Computed values

[rev-vdW-DF2] atomic H adsorbed on Al-terminated Al3Ti(110) precovered with 17.1 H per nm², lateral cell area: 1.4 nm² (remark: the search may have missed a lower arrangement of the layer): shortest H-Al distance (adsorbate H, surface Al) = 1.78 Å